Simulation summary

hexagonal Mg$_{4}$PtPdGe$_{2}$ [P$\bar{6}$m2] by r2SCAN → D(E) averaged from about 0.2 eV below to about 0.2 eV above E$_{F}$ 0.215 states/eV per atom
hexagonal TaWCN [P$\bar{6}$m2] by PBEsol+SOC → D(E) averaged from about 0.2 eV below to about 0.2 eV above E$_{F}$ 0.184 states/eV per atom
rhombohedral Au$_{2}$Cu$_{2}$SnSb [R3m] by HSE06 → D(E) averaged from about 0.2 eV below to about 0.2 eV above E$_{F}$ 0.301 states/eV per atom
orthorhombic CuSbS [Pmn2$_{1}$] by GAM → D(E) averaged from about 0.2 eV below to about 0.2 eV above E$_{F}$ 0.325 states/eV per atom
MnNiAl [P4/nmm] by PBEsol → D(E) averaged from about 0.2 eV below to about 0.2 eV above E$_{F}$ 0.852 states/eV per atom, modulus of rigidity (Hill average) 103.3 GPa, VRH-averaged elastic modulus E 265.1 GPa, C$_{11}$ 312.8 GPa, C$_{12}$ 133.7 GPa, C$_{13}$ 173.3 GPa
NiAs-type TiAs [P63/mmc] by HSE12s → D(E) averaged from about 0.2 eV below to about 0.2 eV above E$_{F}$ 0.582 states/eV per atom, average band velocity magnitude at E$_{F}$ 3.180 10⁵ m/s
WCuAl2 [I4/mmm] by OFR2 → D(E) averaged from about 0.2 eV below to about 0.2 eV above E$_{F}$ 0.971 states/eV per atom, average band velocity magnitude at E$_{F}$ 2.262 10⁵ m/s
hexagonal Sc$_{4}$SnC$_{2}$Sb [P$\bar{6}$m2] by BEEF-vdW → D(E) averaged from about 0.2 eV below to about 0.2 eV above E$_{F}$ 0.380 states/eV per atom
rhombohedral V$_{4}$W [R$\bar{3}$m] by r2SCAN+SOC → D(E) averaged from about 0.2 eV below to about 0.2 eV above E$_{F}$ 1.371 states/eV per atom
cubic TiAgCu$_{2}$ [Fm$\bar{3}$m] by LDA → D(E) averaged from about 0.2 eV below to about 0.2 eV above E$_{F}$ 0.732 states/eV per atom, average band velocity magnitude at E$_{F}$ 3.457 10⁵ m/s
orthorhombic WTaGe$_{2}$Si$_{2}$ [Amm2] by PBEsol → D(E) averaged from about 0.2 eV below to about 0.2 eV above E$_{F}$ 0.256 states/eV per atom, modulus of rigidity (Hill average) 157.5 GPa, VRH-averaged elastic modulus E 371.8 GPa, orientationally averaged unscreened plasma frequency 4.369 eV, direction-averaged ρλ 17.22 10⁻¹⁶ Ω m², Poisson's ratio (Hill) 0.181
cubic Hf$_{2}$RuCu [Fm$\bar{3}$m], -0.8% uniaxial strain parallel to [110] by HSE06 → D(E) averaged from about 0.2 eV below to about 0.2 eV above E$_{F}$ 0.495 states/eV per atom, average band velocity magnitude at E$_{F}$ 4.173 10⁵ m/s, strain energy E$_{s}$ 0.640 meV/atom, stress along the uniaxial loading direction (positive for tension) -1.352 GPa